Calculated properties

* Ir2MgSb2Sc2 (No. 166): r2SCAN meta-GGA density 7.80 g/cm³, energy above competing phases 119 meV/atom, cohesive energy 4.93 eV/atom, states at Fermi level 0.20 per eV per atom
* GeS8Si3 (No. 81): r2SCAN+rVV10 density 2.59 g/cm³, energy above competing phases 4 meV/atom, cohesive energy 4.25 eV/atom
* GeSiTc6 (No. 123): DFT (PBEsol) volume 13.6 Å³ per atom
* Pd2S3 (Pmmn): G₀W₀@r2SCAN, with spin-orbit coupling where it matters, averaged at 300 K, over all directions mean electron mass by G0W0 1.33 mₑ
* HgNiO2 (No. 166), temperature: 300: Boltzmann equation in PET-OMat, on a structure that the potential relaxed and DFT didn't mean lattice thermal conductivity at 300 K by the Boltzmann equation in a learned potential 18.86 W/(m K), lattice thermal conductivity in its best direction at 300 K by the Boltzmann equation in a learned potential 28.51 W/(m K), lattice thermal conductivity in its worst direction at 300 K by the Boltzmann equation in a learned potential 14.03 W/(m K), ratio of the best direction's lattice thermal conductivity to the worst's at 300 K by the Boltzmann equation in a learned potential 2.03, mean lattice thermal conductivity with one isotope of each element at 300 K by the Boltzmann equation in a learned potential 19.30 W/(m K), mean width of the phonons, as a share of their frequency, at 300 K by the Boltzmann equation in a learned potential 1.61 %
* N3Zr4 (No. 123): DFT (PBEsol) energy of formation -1.66 eV per atom
* AlGaGe2Si4Te2 (No. 166): r2SCAN+rVV10 net moment 0.00 μB per atom
* MgNi3O4 (No. 221): r2SCAN meta-GGA volume 9.1 Å³ per atom
* Mg2PdCuSnSb (R3m): r2SCAN+rVV10 density 6.35 g/cm³, energy above competing phases 22 meV/atom, cohesive energy 3.50 eV/atom, states at Fermi level 0.38 per eV per atom
* CrNiS4Ti (No. 74): r2SCAN meta-GGA density 3.97 g/cm³, energy above competing phases 4 meV/atom, cohesive energy 4.64 eV/atom, states at Fermi level 0.12 per eV per atom
* SrMgZnSb2 (P3m1), (0001) surface: r2SCAN meta-GGA surface energy 0.46 J/m²
* CuCdBS3 (Cc): r2SCAN+rVV10 density 4.26 g/cm³, energy above competing phases 62 meV/atom, cohesive energy 3.99 eV/atom